When the reaction HI(g) → I(surface) + 1/2 H2(g) on initially clean W(110) after adsorption of 1.2 I atoms per nm² (simulation cell with a 0.85 nm² cross-section parallel to the surface) is calculated with rev-vdW-DF2//r²SCAN+rVV10 (remark: r2SCAN+rVV10 missed its lab check), the cumulative average reaction energy up to this coverage, starting from zero is -2.48 eV. We ran ωB97X-D3(BJ) on the product complex of the gas-phase protolysis Rh(EtCp)(CO)2 + CH3SH → Rh(CH3S)(CO)2 + EtCpH (singlet; EtCpH: 1-ethylcyclopentadiene) and found that its d(Rh–C) for the bond broken by the reaction is 2.33 Å, its MBO of the Rh–C bond that breaks in the reaction is 0.72, its d(H–S) for the bond broken by the reaction is 4.93 Å, its MBO of the H–S bond that breaks in the reaction is 0.00, its r_Rh–S (bond formed during the reaction) is 2.31 Å and its Mayer bond order of the Rh–S bond formed in the reaction is 0.82. When the reaction C3H8(g) → CH(CH3)2* + H* (dissociative adsorption; CH(CH3)2 goes to the Ga atom and H to the N atom) at two bonded surface atoms (bare Ga and bare N) on clean (11-20) surface of GaN (calculated in a cell of 1.14 square nanometers) is calculated with RPBE//r²SCAN+rVV10 (remark: not checked against measurements), the pre-reaction adsorption energy (negative = energetically favorable) is 0.26 eV and the reaction energy relative to the separated reactants is 0.04 eV. We ran r²SCAN+rVV10 on the etch step Br2(g) → Br (on a further H) + Br (on the site's own Ge and its neighbour Ge), with the surface's Ge-Ge (the named bond) and Ge-Ge and Ge-H parted, which frees HBr (the first reaction of Br2 near the Ge-Ge back bond of (*Ge)(*GeH)GeBr2; once the site has reacted with 1 HBr) on Ge(110), with one H on each top Ge atom (1.36 nm² cell) and found that its Br···Br separation in the transition state, a bond that is broken is 2.44 Å and its lower bound on ν‡, the imaginary frequency at the saddle point is 64 cm-1. We ran RPBE//rev-vdW-DF2 on bond cleavage in NiCl2* yielding NiCl* and Cl* on the Ni/Si-terminated (111) facet of NiSi decorated with Si adatoms at 2.6 nm⁻² (1.16 nm² of surface per periodic cell) (remark: this method puts whole depositions too far uphill; it may split as it lands) and found that its energy change of the surface reaction, each species adsorbed on its own is -0.79 eV. When Pd at an interstitial site in gamma-indium monoselenide [R3m, no. 160] is calculated with DD-RSH-CAM (remark: a lower state may be missing; this method missed its lab check on levels), the E_ZPL (electron capture, initial charge +1) is 1.23 eV, the structural relaxation energy after a defect of charge +1 captures an electron is 0.14 eV, the average vibrational quantum for electron capture by a centre of charge +1 is 24 meV, the HR factor S, lower limit (e⁻ capture, charge state +1) is 5.8, the classical barrier for nonradiative electron capture in the +1 charge state is 2.14 eV and the free-to-bound emission peak (radiative electron capture, initial q = +1) is 1.09 eV. When C at an interstitial site in Ni2Al3 [P-3m1, no. 164] (most stable configuration, C chemical potential from CH4 (reactant) and H2 (product)) is calculated with RPBE on rescaled r²SCAN geometries (remark: not checked against measurements), the solution energy without ZPE correction is 4.13 eV and the energy of dissolution (r2SCAN ZPVE included) is 3.59 eV. When the protolytic elimination of CH4 from SnH2(CH3)2 + H2 to form SnH3(CH3) in the gas phase is calculated with ωB97X-D3(BJ), the reaction entropy change ΔS at 298 K and a pressure of 1 bar is 10.0 J/(mol K) and the vibrational zero-point term in ΔrH is 13.6 kJ/mol.